Simulation summary

PET-OMAD-S (machine-learned potential) predicts that PbPt₂S₂Te [P4̄m2, no. 115] ((100) biaxial strain, ε = -0.8%) has a ΔE vs. the undeformed cell of 1.018 meV/atom and an average in-plane stress (tensile positive) of -0.886 GPa. PBE gives Cs₆OCl₄ [R3̄c, no. 167] ((0001) biaxial strain, ε = -1%) a ΔE vs. the undeformed cell of 0.573 meV/atom and an average in-plane stress (tensile positive) of -0.216 GPa. EAM (force field) gives ZrCuPb₂ [P4/nmm, no. 129] ((001) biaxial strain, ε = +1.2%) (remark: doubtful: it relaxed to a cell whose proportions differ from the given one's by over 8%) a ΔE vs. the undeformed cell of 1.448 meV/atom and an average in-plane stress (tensile positive) of 0.787 GPa. PET-MAD-S 1.6 (machine-learned potential) gives MgSO4 [Cmcm] (-2.25% uniaxial strain along [010], other dimensions held) a ΔE vs. the undeformed cell of 2.346 meV/atom and an applied uniaxial stress (σ > 0 for tension) of -3.077 GPa. r2SCAN gives rhombohedral Sb (under uniaxial strain of +2% in the [112̄0] direction) a ΔE vs. the undeformed cell of 2.405 meV/atom and an applied uniaxial stress (σ > 0 for tension) of 1.220 GPa. MACE-MPA-0+D3(BJ) (machine-learned potential) predicts that Cu₂ZnO₄ [I4₁/amd, no. 141] (-1.5% biaxial strain in (100), no Poisson relaxation) has a ΔE vs. the undeformed cell of 2.920 meV/atom and an average in-plane stress (tensile positive) of -2.765 GPa. PBEsol gives KBi₂ [Fd3̄m, no. 227] ((001) biaxial strain, ε = +3.6%) (remark: doubtful: the k-mesh, or the interpolation on it, may be too coarse) a ΔE vs. the undeformed cell of 5.203 meV/atom and an average in-plane stress (tensile positive) of 1.056 GPa. PBE predicts that Cs2PtCl6 [Fm-3m] (-0.75% uniaxial strain along [001]) has a ΔE vs. the undeformed cell of 0.063 meV/atom and an applied uniaxial stress (σ > 0 for tension) of -0.082 GPa. PET-MAD-S 1.6 (machine-learned potential) predicts that AlN [Fm-3m] (-0.8% biaxial strain in the (111) plane) has a ΔE vs. the undeformed cell of 2.279 meV/atom and an average in-plane stress (tensile positive) of -5.511 GPa. PBE predicts that a sheet of ZrTiSe₄ (ε_biax = -0.8% in plane) has a ΔE vs. the undeformed cell of 1.138 meV/atom and an average in-plane stress (tensile positive) of -0.623 N/m. PET-OMat-S (machine-learned potential) gives ilmenite NiTiO₃ [R3̄, no. 148] ((0001) biaxial strain, ε = +1.2%) a ΔE vs. the undeformed cell of 3.448 meV/atom and an average in-plane stress (tensile positive) of 4.436 GPa. PET-OMAD-S+D3(BJ) (machine-learned potential) predicts that kochkarite (PbBi₄Te₇) [P3̄m1, no. 164] (+1.5% biaxial strain in (0001), no Poisson relaxation) has a ΔE vs. the undeformed cell of 3.832 meV/atom and an average in-plane stress (tensile positive) of 1.251 GPa. PET-OMat-S (machine-learned potential) predicts that NaNiSe₂ [C2/c, no. 15] (+2% biaxial strain in (001), no Poisson relaxation) (remark: doubtful: it relaxed to a cell whose proportions differ from the given one's by over 8%) has a ΔE vs. the undeformed cell of 4.103 meV/atom and an average in-plane stress (tensile positive) of 1.365 GPa. PBE predicts that FeAl₂F₉ [P3̄m1, no. 164] ((0001) biaxial strain, ε = -2%) (remark: doubtful) has a ΔE vs. the undeformed cell of 6.086 meV/atom. PBEsol predicts that Pb2SnS2Se [I4mm] (+1.5% uniaxial strain along [100]) has a ΔE vs. the undeformed cell of 1.073 meV/atom and an applied uniaxial stress (σ > 0 for tension) of 0.899 GPa. MACE-MPA-0 (machine-learned potential) gives SnSi₂O₆ [C222, no. 21] (under uniaxial strain of -1.2% in the [010] direction) a ΔE vs. the undeformed cell of 0.402 meV/atom and an applied uniaxial stress (σ > 0 for tension) of -0.642 GPa.